Relaxed structures from a DFT study of Cd on Al's site at the Al core of the 30° Shockley partial in AlSb (F-43m)

They can include metastable forms and reference structures, such as a clean host or a free molecule. Learned potentials proposed many of the starting structures, and made any amorphous part.

The defect in the dipole's cell (Al287CdSb288, charge +1), relaxed in r2SCAN with forces of up to 0.10 eV/Å left:
576
Lattice="23.3494 -21.4254 1.0394 22.1577 21.4254 -0.9375 0 0 17.4789" pbc="T T T"
Sb 13.609 10.261 -0.413
Al 16.149 11.143 -0.281
Al 31.295 11.134 -0.326
Sb 16.178 13.835 -0.262
Sb 18.729 6.689 -0.22
Sb 26.309 6.667 -0.179
Al 21.26 7.565 -0.182
Al 28.824 7.552 -0.232
Sb 21.23 10.241 -0.201
Sb 28.791 10.224 -0.241
Al 23.756 11.123 -0.191
Sb 23.758 13.799 -0.155
Al 18.721 14.707 -0.176
Al 26.277 14.688 -0.183
Al 18.8 4.014 -0.142
Al 26.383 3.994 -0.114
Sb 18.826 17.387 -0.052
Sb 26.305 17.364 -0.1
Al 23.998 0.433 0.041
Al 16.573 0.459 0.047
Al 21.356 18.288 -0.037
Sb 14.118 -0.488 0.136
Al 14.142 -3.17 0.3
Al 29.246 -3.123 0.259
Sb 34.465 -3.903 0.393
Al 11.686 -6.871 0.502
Al 34.442 -6.606 0.508
Sb 11.713 -4.24 0.507
Sb 9.137 -7.636 0.642
Al 6.65 -3.151 0.771
Al 37.025 -3.058 0.915
Sb 6.703 -0.458 0.932
Al 4.256 0.49 1.045
Sb 44.906 -0.455 1.166
Al 42.406 0.463 1.242
Sb 4.615 3.146 1.32
Sb 37.198 -0.396 1.388
Al 7.183 4.016 1.394
Sb 7.241 6.695 1.494
Al 37.576 4.1 1.648
Sb 37.622 6.757 1.677
Al 9.792 7.553 1.698
Sb 12.442 3.076 1.824
Sb 35.077 3.258 1.829
Al 32.582 7.62 1.82
Sb 32.567 10.279 1.839
Al 12.344 11.178 1.751
Al 14.968 4.009 1.949
Sb 14.91 6.688 1.86
Sb 30.092 6.676 1.946
Al 17.446 7.573 1.948
Sb 17.428 10.256 1.916
Sb 10.44 -0.67 1.997
Al 30.155 4.001 2.017
Sb 22.526 6.672 2.011
Al 25.048 7.555 2.006
Sb 25.015 10.228 1.99
Al 19.963 11.133 1.979
Al 27.533 11.112 1.952
Sb 19.979 13.813 2.015
Sb 27.525 13.783 1.983
Al 22.509 14.699 2.038
Sb 32.742 -0.456 2.134
Sb 20.076 3.115 2.064
Sb 27.649 3.106 2.076
Al 22.598 3.999 2.081
Sb 22.578 17.377 2.143
Al 25.099 18.284 2.115
Sb 25.297 -0.459 2.223
Al 20.237 0.446 2.243
Al 27.808 0.434 2.189
Sb 17.729 -0.448 2.292
Al 12.823 0.45 2.253
Sb 20.411 -18.287 2.408
Al 22.932 -17.382 2.361
Sb 22.999 -14.709 2.447
Sb 22.919 -4.014 2.378
Al 17.874 -3.122 2.404
Al 25.439 -3.129 2.384
Al 17.977 -13.799 2.518
Al 25.528 -13.818 2.453
Sb 17.979 -11.13 2.542
Sb 25.549 -11.142 2.483
Al 28.082 -10.258 2.528
Al 20.496 -10.245 2.489
Sb 20.468 -7.573 2.469
Sb 28.071 -7.581 2.497
Al 22.988 -6.687 2.45
Sb 15.375 -4.032 2.5
Sb 30.561 -4.011 2.474
Al 33.092 -3.084 2.517
Al 15.419 -6.708 2.553
Al 30.605 -6.688 2.574
Al 10.404 -3.285 2.619
Al 35.055 0.716 2.638
Sb 33.166 -11.175 2.683
Al 12.935 -10.292 2.683
Sb 12.921 -7.629 2.714
Sb 35.713 -7.549 2.726
Al 7.877 -6.76 2.841
Sb 7.892 -4.096 2.903
Al 38.261 -6.692 2.957
Al 8.167 0.459 3.001
Sb 38.33 -4.008 3.082
Al 40.892 -3.136 3.163
Sb 3.085 -0.459 3.236
Al 0.594 0.465 3.303
Sb 41.151 -0.465 3.404
Al 38.652 0.412 3.532
Sb 8.504 3.084 3.561
Sb 38.809 3.109 3.774
Al 11.08 3.914 3.942
Sb 11.076 6.618 3.912
Al 36.363 7.615 3.881
Al 33.866 4.178 4.023
Sb 33.828 6.816 4.01
Al 13.609 7.556 4.023
Sb 13.611 10.252 3.961
Al 31.309 11.136 4.045
Sb 18.724 6.676 4.146
Al 28.832 7.565 4.135
Sb 28.797 10.237 4.128
Al 16.15 11.137 4.092
Sb 16.174 13.824 4.115
Sb 16.255 3.115 4.175
Sb 31.425 3.103 4.187
Al 18.791 4.001 4.229
Sb 26.318 6.671 4.19
Al 21.254 7.561 4.187
Sb 21.232 10.238 4.165
Al 23.758 11.124 4.177
Sb 23.771 13.803 4.21
Al 18.713 14.702 4.201
Al 26.293 14.695 4.183
Al 31.519 0.407 4.344
Sb 23.873 3.11 4.276
Al 26.385 3.997 4.254
Sb 18.78 17.381 4.313
Sb 26.356 17.375 4.266
Al 21.317 18.283 4.332
Sb 21.534 -0.451 4.417
Sb 29.018 -0.463 4.416
Al 24.039 0.439 4.399
Al 16.406 0.451 4.444
Sb 24.172 -18.285 4.542
Al 19.151 -17.39 4.607
Al 26.709 -17.381 4.553
Sb 26.785 -14.706 4.642
Al 21.738 -13.817 4.64
Sb 24.257 -7.578 4.643
Sb 19.143 -4.018 4.586
Sb 26.726 -4.023 4.586
Al 21.651 -3.123 4.551
Al 29.254 -3.126 4.626
Sb 13.878 -0.47 4.563
Sb 19.22 -14.713 4.685
Al 29.325 -13.821 4.708
Sb 21.752 -11.141 4.671
Sb 29.361 -11.139 4.726
Al 16.72 -10.254 4.738
Al 24.277 -10.253 4.665
Sb 16.696 -7.585 4.723
Al 19.206 -6.69 4.655
Al 26.786 -6.696 4.668
Al 14.098 -3.14 4.675
Sb 14.214 -11.157 4.839
Al 31.901 -10.25 4.844
Sb 31.915 -7.555 4.783
Sb 34.479 -3.906 4.771
Al 11.627 -6.699 4.881
Al 34.451 -6.613 4.88
Sb 11.592 -4.001 4.892
Sb 9.131 -7.621 5.014
Al 6.721 -3.157 5.134
Sb 6.98 -0.474 5.24
Al 37.059 -3.098 5.256
Al 35.11 0.715 5.26
Al 4.453 0.457 5.375
Sb 44.824 -0.459 5.561
Al 42.326 0.454 5.648
Sb 37.428 -0.475 5.737
Sb 4.644 3.129 5.679
Al 7.201 4.005 5.743
Sb 7.251 6.686 5.851
Al 37.604 4.082 5.974
Sb 37.632 6.743 6.042
Sb 35.116 3.234 6.149
Al 9.797 7.55 6.06
Al 12.343 11.175 6.121
Sb 12.4 3.047 6.216
Sb 14.898 6.665 6.235
Al 32.58 7.622 6.223
Sb 32.566 10.28 6.223
Al 14.944 3.982 6.328
Sb 30.088 6.68 6.315
Al 17.439 7.552 6.316
Sb 17.431 10.229 6.278
Al 19.962 11.122 6.346
Al 27.53 11.108 6.323
Sb 20.08 3.118 6.433
Sb 27.644 3.106 6.445
Al 22.602 4.001 6.449
Al 30.147 4.005 6.351
Sb 22.527 6.674 6.38
Al 25.049 7.555 6.373
Sb 25.011 10.228 6.36
Sb 19.987 13.801 6.377
Sb 27.517 13.778 6.36
Al 22.515 14.696 6.401
Sb 32.957 -0.397 6.489
Sb 22.587 17.373 6.486
Al 25.107 18.287 6.462
Sb 17.758 -0.454 6.593
Sb 25.272 -0.461 6.613
Al 20.258 0.449 6.576
Al 27.775 0.434 6.59
Al 22.914 -17.384 6.735
Sb 22.914 -4.016 6.748
Al 25.432 -3.132 6.746
Sb 20.389 -18.294 6.78
Sb 22.99 -14.71 6.818
Al 25.518 -13.812 6.825
Sb 20.465 -7.574 6.844
Al 22.984 -6.69 6.821
Sb 15.377 -4.038 6.842
Sb 30.584 -3.991 6.839
Al 17.876 -3.126 6.759
Al 12.665 0.429 6.805
Al 17.98 -13.801 6.884
Sb 17.979 -11.132 6.915
Sb 25.548 -11.137 6.853
Al 28.082 -10.251 6.9
Al 20.495 -10.246 6.861
Sb 28.079 -7.572 6.866
Al 15.425 -6.712 6.909
Al 30.615 -6.674 6.943
Al 33.12 -3.05 6.886
Al 12.934 -10.295 7.022
Sb 12.924 -7.633 7.011
Sb 33.167 -11.179 7.052
Sb 35.709 -7.553 7.102
Al 7.869 -6.77 7.222
Al 10.377 -3.281 7.195
Al 38.259 -6.704 7.339
Sb 7.868 -4.109 7.313
Sb 38.308 -4.022 7.447
Al 40.867 -3.138 7.546
Sb 3.131 -0.453 7.527
Al 0.634 0.462 7.617
Al 8.004 0.487 7.555
Sb 10.371 -0.664 7.81
Sb 41.062 -0.46 7.829
Al 38.555 0.464 7.989
Sb 8.465 3.114 7.952
Sb 38.788 3.141 8.151
Al 36.364 7.609 8.244
Al 11.057 3.927 8.323
Sb 11.065 6.625 8.285
Sb 13.61 10.248 8.329
Al 33.868 4.043 8.37
Sb 33.857 6.717 8.37
Al 13.603 7.556 8.392
Al 31.294 11.133 8.418
Sb 16.275 3.116 8.543
Sb 31.389 3.131 8.546
Sb 18.728 6.688 8.522
Al 28.824 7.553 8.507
Sb 21.228 10.241 8.539
Sb 28.789 10.224 8.499
Al 16.159 11.111 8.451
Al 23.754 11.124 8.548
Sb 16.196 13.783 8.465
Al 31.618 0.471 8.644
Sb 23.869 3.106 8.648
Al 18.799 4.015 8.598
Al 26.384 3.996 8.625
Sb 26.308 6.668 8.562
Al 21.258 7.566 8.558
Sb 23.756 13.8 8.585
Al 18.726 14.693 8.562
Al 26.275 14.688 8.556
Sb 26.304 17.364 8.64
Sb 18.823 17.371 8.654
Al 21.351 18.28 8.686
Sb 21.485 -0.451 8.797
Sb 29.105 -0.453 8.754
Al 23.998 0.434 8.779
Al 16.572 0.459 8.786
Sb 24.18 -18.289 8.9
Al 26.717 -17.386 8.907
Sb 26.717 -4.019 8.945
Al 21.641 -3.123 8.921
Sb 14.117 -0.488 8.876
Al 19.146 -17.395 8.984
Sb 26.787 -14.711 9.002
Al 21.734 -13.82 9.012
Sb 21.753 -11.144 9.04
Al 24.276 -10.254 9.035
Sb 24.258 -7.579 9.01
Al 19.193 -6.689 9.027
Al 26.785 -6.694 9.033
Sb 19.128 -4.014 8.957
Al 14.142 -3.17 9.04
Al 29.24 -3.125 8.974
Sb 19.215 -14.717 9.056
Al 29.329 -13.834 9.07
Sb 29.359 -11.15 9.093
Al 16.707 -10.256 9.107
Sb 16.679 -7.583 9.097
Sb 14.193 -11.145 9.208
Al 31.898 -10.257 9.212
Sb 31.907 -7.563 9.153
Al 11.685 -6.87 9.244
Sb 11.713 -4.24 9.249
Sb 34.453 -3.911 9.153
Al 34.44 -6.617 9.255
Sb 9.137 -7.637 9.384
Al 6.649 -3.15 9.51
Al 37.032 -3.107 9.633
Sb 6.701 -0.458 9.67
Al 4.253 0.488 9.783
Sb 44.908 -0.463 9.905
Al 42.409 0.444 9.979
Sb 4.612 3.143 10.059
Al 7.181 4.013 10.132
Sb 37.24 -0.448 10.151
Sb 7.239 6.691 10.232
Al 37.581 4.065 10.369
Sb 37.625 6.729 10.413
Al 9.791 7.549 10.436
Al 12.341 11.176 10.488
Sb 12.441 3.076 10.563
Sb 35.08 3.223 10.566
Sb 14.91 6.687 10.602
Al 32.588 7.607 10.557
Sb 32.57 10.269 10.58
Sb 10.439 -0.67 10.736
Al 14.968 4.009 10.69
Sb 30.093 6.676 10.685
Al 17.446 7.573 10.694
Al 25.046 7.556 10.746
Sb 25.012 10.23 10.731
Sb 17.428 10.252 10.664
Al 19.961 11.133 10.722
Al 27.53 11.113 10.691
Sb 27.522 13.785 10.723
Sb 20.074 3.117 10.806
Sb 27.651 3.103 10.814
Al 22.597 4 10.82
Al 30.155 4.002 10.752
Sb 22.524 6.674 10.752
Sb 19.978 13.812 10.758
Al 22.507 14.699 10.78
Sb 32.754 -0.462 10.893
Al 27.808 0.43 10.923
Sb 22.568 17.376 10.875
Al 25.091 18.282 10.852
Sb 25.297 -0.461 10.958
Sb 17.729 -0.449 11.031
Al 20.236 0.448 10.983
Al 12.822 0.45 10.993
Sb 20.406 -18.3 11.142
Al 22.925 -17.39 11.1
Sb 22.919 -4.016 11.113
Al 17.875 -3.122 11.144
Al 25.44 -3.132 11.116
Sb 22.993 -14.716 11.185
Al 25.521 -13.825 11.192
Sb 25.541 -11.149 11.221
Al 20.493 -10.25 11.227
Sb 20.467 -7.576 11.207
Sb 28.057 -7.59 11.233
Al 22.987 -6.69 11.188
Sb 15.375 -4.033 11.24
Sb 30.51 -4.023 11.192
Al 17.974 -13.809 11.253
Sb 17.977 -11.138 11.279
Al 28.073 -10.266 11.266
Al 15.419 -6.709 11.293
Al 30.588 -6.7 11.309
Al 33.028 -3.114 11.257
Sb 33.164 -11.181 11.423
Al 12.935 -10.294 11.422
Al 10.401 -3.284 11.359
Al 35.095 0.679 11.382
Sb 12.921 -7.63 11.454
Sb 35.716 -7.554 11.467
Al 7.875 -6.758 11.581
Sb 7.889 -4.094 11.644
Al 38.28 -6.72 11.662
Sb 38.374 -4.072 11.733
Al 8.165 0.459 11.74
Al 40.893 -3.17 11.873
Sb 3.087 -0.461 11.976
Al 0.596 0.458 12.04
Sb 41.177 -0.493 12.15
Al 38.689 0.384 12.281
Sb 8.504 3.085 12.301
Sb 38.816 3.096 12.508
Al 36.369 7.604 12.612
Al 11.08 3.915 12.681
Sb 11.076 6.619 12.652
Sb 13.61 10.258 12.7
Al 33.866 4.155 12.754
Sb 33.836 6.799 12.75
Al 13.609 7.561 12.763
Al 16.147 11.15 12.836
Al 31.308 11.135 12.781
Sb 16.254 3.116 12.915
Sb 31.418 3.103 12.928
Sb 18.723 6.68 12.893
Sb 26.318 6.67 12.928
Al 21.254 7.563 12.929
Al 28.831 7.565 12.873
Sb 21.23 10.24 12.908
Sb 28.796 10.237 12.866
Al 23.756 11.127 12.919
Sb 16.169 13.84 12.857
Al 18.711 14.706 12.944
Al 26.29 14.696 12.925
Sb 23.873 3.108 13.014
Al 18.79 4.004 12.972
Al 26.385 3.996 12.991
Sb 23.768 13.805 12.953
Sb 26.348 17.376 13.006
Al 24.038 0.437 13.136
Al 31.502 0.408 13.084
Sb 18.775 17.386 13.05
Al 21.312 18.28 13.07
Sb 21.533 -0.453 13.156
Sb 29.007 -0.47 13.153
Al 16.406 0.451 13.184
Sb 24.169 -18.29 13.279
Al 19.154 -17.397 13.342
Al 26.705 -17.387 13.292
Sb 19.145 -4.019 13.325
Sb 26.713 -4.027 13.325
Al 21.655 -3.126 13.29
Sb 13.878 -0.469 13.303
Sb 19.218 -14.717 13.423
Sb 26.779 -14.713 13.381
Al 21.736 -13.822 13.379
Al 29.318 -13.832 13.447
Sb 21.749 -11.145 13.409
Al 24.274 -10.257 13.404
Sb 24.252 -7.582 13.382
Al 19.207 -6.693 13.394
Al 26.78 -6.702 13.407
Al 14.098 -3.14 13.414
Al 29.238 -3.135 13.364
Sb 29.346 -11.154 13.465
Al 16.72 -10.259 13.475
Sb 16.696 -7.588 13.462
Sb 31.884 -7.587 13.518
Sb 34.337 -3.956 13.47
Sb 14.215 -11.165 13.576
Al 31.884 -10.271 13.581
Al 11.626 -6.698 13.619
Al 34.403 -6.628 13.601
Sb 11.591 -4.001 13.631
Sb 9.131 -7.622 13.751
Al 6.715 -3.156 13.874
Cd 36.978 -3.137 13.947
Sb 6.98 -0.473 13.98
Al 4.453 0.457 14.114
Al 35.088 0.705 14.054
Sb 44.836 -0.463 14.305
Al 42.341 0.451 14.389
Sb 4.644 3.129 14.418
Sb 37.443 -0.403 14.513
Al 7.201 4.006 14.483
Sb 7.252 6.688 14.59
Al 37.602 4.074 14.701
Sb 37.633 6.738 14.78
Al 9.799 7.555 14.8
Sb 35.109 3.228 14.91
Al 12.343 11.194 14.856
Sb 12.4 3.05 14.956
Sb 14.898 6.67 14.975
Al 32.58 7.62 14.957
Sb 17.425 10.248 15.028
Sb 32.567 10.279 14.958
Al 14.945 3.985 15.068
Al 30.144 4.006 15.095
Sb 22.528 6.673 15.119
Sb 30.087 6.681 15.054
Al 17.436 7.564 15.061
Al 25.049 7.554 15.112
Sb 25.012 10.227 15.099
Al 19.961 11.128 15.089
Al 27.53 11.108 15.062
Sb 19.983 13.808 15.121
Sb 27.517 13.779 15.099
Al 22.512 14.699 15.145
Sb 32.928 -0.416 15.224
Sb 20.081 3.117 15.172
Sb 27.642 3.104 15.184
Al 22.602 3.999 15.188
Sb 22.577 17.377 15.232
Al 25.1 18.287 15.205
Sb 17.759 -0.455 15.332
Al 20.258 0.446 15.315
Al 27.767 0.431 15.328
Sb 25.266 -0.464 15.352
Sb 20.394 -18.292 15.518
Al 22.917 -17.385 15.474
Sb 22.916 -4.018 15.491
Al 17.877 -3.127 15.498
Al 25.436 -3.134 15.493
Al 12.665 0.431 15.545
Sb 22.991 -14.71 15.557
Al 17.981 -13.803 15.622
Al 25.518 -13.814 15.565
Sb 25.545 -11.139 15.593
Al 28.078 -10.255 15.64
Al 20.496 -10.248 15.6
Sb 20.465 -7.575 15.584
Sb 28.071 -7.576 15.607
Al 15.425 -6.713 15.647
Al 22.985 -6.691 15.562
Sb 15.378 -4.039 15.58
Sb 30.547 -3.996 15.591
Al 33.081 -3.079 15.605
Sb 17.979 -11.133 15.655
Sb 12.924 -7.635 15.747
Al 30.606 -6.679 15.68
Sb 33.169 -11.174 15.789
Al 12.935 -10.296 15.757
Sb 35.703 -7.53 15.827
Al 10.375 -3.28 15.933
Al 7.869 -6.769 15.96
Al 38.247 -6.655 16.066
Sb 7.867 -4.109 16.05
Sb 38.372 -3.97 16.283
Al 40.897 -3.123 16.303
Sb 3.135 -0.453 16.27
Al 8.005 0.488 16.296
Al 0.639 0.465 16.358
Sb 10.371 -0.663 16.55
Sb 41.057 -0.439 16.571
Al 38.555 0.542 16.736
Sb 8.466 3.116 16.693
Sb 38.798 3.202 16.91
Sb 11.067 6.63 17.025
Al 36.363 7.614 16.98
Al 11.058 3.931 17.063
Al 33.857 4.064 17.113
Sb 33.852 6.732 17.112
Al 13.604 7.564 17.131
Sb 16.276 3.117 17.281
Sb 31.386 3.13 17.288
Al 31.599 0.467 17.373
Sb 23.869 3.105 17.387
Sb 21.486 -0.453 17.537
Sb 29.09 -0.454 17.494
Sb 24.183 -18.285 17.64
Al 26.72 -17.384 17.647
Al 19.164 -17.374 17.722
Sb 26.79 -14.709 17.741
Sb 19.128 -4.014 17.697
Sb 26.721 -4.017 17.699
Al 21.642 -3.124 17.662
Sb 19.224 -14.7 17.798
Al 21.742 -13.812 17.752
Al 29.332 -13.831 17.81
Sb 21.757 -11.137 17.781
Sb 29.362 -11.147 17.832
Al 16.708 -10.255 17.847
Al 24.281 -10.25 17.776
Sb 16.679 -7.582 17.836
Sb 24.261 -7.576 17.753
Al 19.194 -6.689 17.766
Al 26.789 -6.692 17.777
Sb 14.192 -11.141 17.945
Al 31.9 -10.252 17.95
Sb 31.91 -7.557 17.891
